Calculated properties

r2SCAN meta-GGA gives RhSn4 in I41/acd (r2SCAN structure) a ρ₀λ product along a (constant mean free path approximation) of 20.7 ×10⁻¹⁶ Ω m², a resistivity–mean free path product for transport along c, constant-λ approximation of 26.1 ×10⁻¹⁶ Ω m² and a ρλ product (constant mean free path, from the direction-averaged conductivity) of 22.2 ×10⁻¹⁶ Ω m².
GGA-PBEsol gives B2 OsSi (r2SCAN structure) a product of bulk resistivity and electron mean free path, ρ₀λ, for constant mean free path of 15.6 ×10⁻¹⁶ Ω m².
r2SCAN+SOC gives B2 PdAl in Pm-3m (r2SCAN structure) a product of bulk resistivity and electron mean free path, ρ₀λ, for constant mean free path of 8.16 ×10⁻¹⁶ Ω m².
GGA-PBEsol gives Y3Pd2 in R-3 (r2SCAN structure) (remark: a lower, magnetic state may exist) a ρ₀λ product along a (constant mean free path approximation) of 29.6 ×10⁻¹⁶ Ω m², a resistivity–mean free path product for transport along c, constant-λ approximation of 22.1 ×10⁻¹⁶ Ω m² and a ρλ product (constant mean free path, from the direction-averaged conductivity) of 26.6 ×10⁻¹⁶ Ω m².
r2SCAN+SOC gives YHg in Pm-3m (r2SCAN structure) a product of bulk resistivity and electron mean free path, ρ₀λ, for constant mean free path of 13.5 ×10⁻¹⁶ Ω m².
r2SCAN meta-GGA gives NaPd3H2 in Cmmm (r2SCAN structure, axes c < a < b) a ρ₀λ product along a (constant mean free path approximation) of 23.8 ×10⁻¹⁶ Ω m², a (ρ₀λ)_b, constant mean free path of 18.5 ×10⁻¹⁶ Ω m², a resistivity–mean free path product for transport along c, constant-λ approximation of 10.4 ×10⁻¹⁶ Ω m² and a ρλ product (constant mean free path, from the direction-averaged conductivity) of 15.6 ×10⁻¹⁶ Ω m².
HSE06 hybrid DFT gives SrGaGe in P63/mmc (r2SCAN structure) a ρ₀λ product along a (constant mean free path approximation) of 39.9 ×10⁻¹⁶ Ω m², a resistivity–mean free path product for transport along c, constant-λ approximation of 20.5 ×10⁻¹⁶ Ω m² and a ρλ product (constant mean free path, from the direction-averaged conductivity) of 30.3 ×10⁻¹⁶ Ω m².
HSE06 hybrid DFT gives BaPd2P2 in P4/mmm (r2SCAN structure) a ρ₀λ product along a (constant mean free path approximation) of 18.3 ×10⁻¹⁶ Ω m², a resistivity–mean free path product for transport along c, constant-λ approximation of 38.5 ×10⁻¹⁶ Ω m² and a ρλ product (constant mean free path, from the direction-averaged conductivity) of 22.2 ×10⁻¹⁶ Ω m².
HSE06 hybrid DFT gives ThCr2Si2-type LaPd2As2 (r2SCAN structure) a ρ₀λ product along a (constant mean free path approximation) of 22.1 ×10⁻¹⁶ Ω m², a resistivity–mean free path product for transport along c, constant-λ approximation of 15.6 ×10⁻¹⁶ Ω m² and a ρλ product (constant mean free path, from the direction-averaged conductivity) of 19.4 ×10⁻¹⁶ Ω m².
TASK gives Au2Be in I4/mmm (remark: not checked against measurements) a ρ₀λ product along a (constant mean free path approximation) of 8.97 ×10⁻¹⁶ Ω m², a resistivity–mean free path product for transport along c, constant-λ approximation of 8.78 ×10⁻¹⁶ Ω m² and a directionally averaged resistivity–mean free path product, constant-λ approximation of 8.90 ×10⁻¹⁶ Ω m².
LAK gives SrCu2Sn2 in C2/m (r2SCAN structure, axes b < c < a) a ρλ product (constant mean free path, from the direction-averaged conductivity) of 15.7 ×10⁻¹⁶ Ω m².
r2SCAN meta-GGA gives half-Heusler MgAuSn (r2SCAN structure) a product of bulk resistivity and electron mean free path, ρ₀λ, for constant mean free path of 12.0 ×10⁻¹⁶ Ω m².
HSE06 hybrid DFT predicts that ZrTi2H4 in Fd-3m (r2SCAN structure) (remark: its Fermi surface is small, so slight doping could change this greatly; this method found a gap on its coarse mesh, which may be false) has a product of bulk resistivity and electron mean free path, ρ₀λ, for constant mean free path of 647 ×10⁻¹⁶ Ω m².
r2SCAN+SOC predicts that YNi2B2 in C2/c (r2SCAN structure, axes b < c < a) has a ρλ product (constant mean free path, from the direction-averaged conductivity) of 15.8 ×10⁻¹⁶ Ω m².
r2SCAN+SOC gives LiRh3 in Imm2 (r2SCAN structure, axes a < c < b) a ρ₀λ product along a (constant mean free path approximation) of 4.68 ×10⁻¹⁶ Ω m², a (ρ₀λ)_b, constant mean free path of 10.3 ×10⁻¹⁶ Ω m², a resistivity–mean free path product for transport along c, constant-λ approximation of 7.11 ×10⁻¹⁶ Ω m² and a ρλ product (constant mean free path, from the direction-averaged conductivity) of 6.64 ×10⁻¹⁶ Ω m².
r2SCAN+SOC predicts that fluorite-type PtGa2 in Fm-3m (r2SCAN structure) has a product of bulk resistivity and electron mean free path, ρ₀λ, for constant mean free path of 8.45 ×10⁻¹⁶ Ω m².
LAK gives LaCu2 in P6/mmm (r2SCAN structure) a ρ₀λ product along a (constant mean free path approximation) of 10.0 ×10⁻¹⁶ Ω m², a resistivity–mean free path product for transport along c, constant-λ approximation of 15.7 ×10⁻¹⁶ Ω m² and a ρλ product (constant mean free path, from the direction-averaged conductivity) of 11.4 ×10⁻¹⁶ Ω m².
LAK predicts that RhZn13 in C2/m (r2SCAN structure, axes c < b < a) has a ρλ product (constant mean free path, from the direction-averaged conductivity) of 16.2 ×10⁻¹⁶ Ω m².
HSE06 hybrid DFT gives breithauptite (NiSb) in P63/mmc (remark: not checked against measurements) a ρ₀λ product along a (constant mean free path approximation) of 10.3 ×10⁻¹⁶ Ω m², a resistivity–mean free path product for transport along c, constant-λ approximation of 11.0 ×10⁻¹⁶ Ω m² and a directionally averaged resistivity–mean free path product, constant-λ approximation of 10.5 ×10⁻¹⁶ Ω m².
HSE06 hybrid DFT predicts that Pd2B in Pnnm (remark: not checked against measurements) has a ρ₀λ product along a (constant mean free path approximation) of 13.3 ×10⁻¹⁶ Ω m², a (ρ₀λ)_b, constant mean free path of 7.81 ×10⁻¹⁶ Ω m², a resistivity–mean free path product for transport along c, constant-λ approximation of 24.0 ×10⁻¹⁶ Ω m² and a directionally averaged resistivity–mean free path product, constant-λ approximation of 12.3 ×10⁻¹⁶ Ω m².
r2SCAN+SOC predicts that Fe2P-type Pd2Ge (r2SCAN structure) has a ρ₀λ product along a (constant mean free path approximation) of 20.1 ×10⁻¹⁶ Ω m², a resistivity–mean free path product for transport along c, constant-λ approximation of 13.4 ×10⁻¹⁶ Ω m² and a ρλ product (constant mean free path, from the direction-averaged conductivity) of 17.2 ×10⁻¹⁶ Ω m².
RPBE predicts that beta-LiPb in Pm-3m (remark: not checked against measurements; the phonons aren't converged; the lattice has imaginary phonons at 295 K in one or more functionals) has a product of bulk resistivity and electron mean free path, ρ₀λ, for constant mean free path of 8.93 ×10⁻¹⁶ Ω m².
LAK gives HfSb in Cmcm (r2SCAN structure, axes a < b < c) a ρ₀λ product along a (constant mean free path approximation) of 25.3 ×10⁻¹⁶ Ω m², a (ρ₀λ)_b, constant mean free path of 31.1 ×10⁻¹⁶ Ω m², a resistivity–mean free path product for transport along c, constant-λ approximation of 26.9 ×10⁻¹⁶ Ω m² and a ρλ product (constant mean free path, from the direction-averaged conductivity) of 27.6 ×10⁻¹⁶ Ω m².
r2SCAN meta-GGA gives HfOsGe in P-62m (r2SCAN structure) a ρ₀λ product along a (constant mean free path approximation) of 38.7 ×10⁻¹⁶ Ω m², a resistivity–mean free path product for transport along c, constant-λ approximation of 7.37 ×10⁻¹⁶ Ω m² and a ρλ product (constant mean free path, from the direction-averaged conductivity) of 16.0 ×10⁻¹⁶ Ω m².
LAK gives hexagonal Laves phase YOs2 (r2SCAN structure) a ρ₀λ product along a (constant mean free path approximation) of 12.7 ×10⁻¹⁶ Ω m², a resistivity–mean free path product for transport along c, constant-λ approximation of 8.03 ×10⁻¹⁶ Ω m² and a ρλ product (constant mean free path, from the direction-averaged conductivity) of 10.6 ×10⁻¹⁶ Ω m².
r2SCAN meta-GGA gives LiRhAl2 in Fm-3m (r2SCAN structure) a product of bulk resistivity and electron mean free path, ρ₀λ, for constant mean free path of 8.37 ×10⁻¹⁶ Ω m².
r2SCAN+SOC predicts that 1T-Nb2CS2 (r2SCAN structure) (remark: without dispersion, so weakly bound layers or chains may lie too far apart) has a ρ₀λ product along a (constant mean free path approximation) of 13.6 ×10⁻¹⁶ Ω m², a resistivity–mean free path product for transport along c, constant-λ approximation of 318 ×10⁻¹⁶ Ω m² and a ρλ product (constant mean free path, from the direction-averaged conductivity) of 20.0 ×10⁻¹⁶ Ω m².
LAK predicts that Pd2Be in I4/mmm (remark: not checked against measurements) has a ρ₀λ product along a (constant mean free path approximation) of 8.85 ×10⁻¹⁶ Ω m², a resistivity–mean free path product for transport along c, constant-λ approximation of 9.99 ×10⁻¹⁶ Ω m² and a directionally averaged resistivity–mean free path product, constant-λ approximation of 9.20 ×10⁻¹⁶ Ω m².
r2SCAN meta-GGA predicts that ScOs2 in P63/mmc (r2SCAN structure) has a ρ₀λ product along a (constant mean free path approximation) of 17.5 ×10⁻¹⁶ Ω m², a resistivity–mean free path product for transport along c, constant-λ approximation of 6.07 ×10⁻¹⁶ Ω m² and a ρλ product (constant mean free path, from the direction-averaged conductivity) of 10.7 ×10⁻¹⁶ Ω m².
HSE06 hybrid DFT predicts that D024 HfPd3 (r2SCAN structure) has a ρ₀λ product along a (constant mean free path approximation) of 45.1 ×10⁻¹⁶ Ω m², a resistivity–mean free path product for transport along c, constant-λ approximation of 27.0 ×10⁻¹⁶ Ω m² and a ρλ product (constant mean free path, from the direction-averaged conductivity) of 36.9 ×10⁻¹⁶ Ω m².
HSE06 hybrid DFT predicts that SrIrIn4 in Pmma (r2SCAN structure, axes b < c < a) has a ρ₀λ product along a (constant mean free path approximation) of 38.7 ×10⁻¹⁶ Ω m², a (ρ₀λ)_b, constant mean free path of 21.0 ×10⁻¹⁶ Ω m², a resistivity–mean free path product for transport along c, constant-λ approximation of 38.8 ×10⁻¹⁶ Ω m² and a ρλ product (constant mean free path, from the direction-averaged conductivity) of 30.2 ×10⁻¹⁶ Ω m².
LAK predicts that BaMg2Sn2 in P4/nmm (r2SCAN structure) has a ρ₀λ product along a (constant mean free path approximation) of 34.2 ×10⁻¹⁶ Ω m², a resistivity–mean free path product for transport along c, constant-λ approximation of 423 ×10⁻¹⁶ Ω m² and a ρλ product (constant mean free path, from the direction-averaged conductivity) of 49.3 ×10⁻¹⁶ Ω m².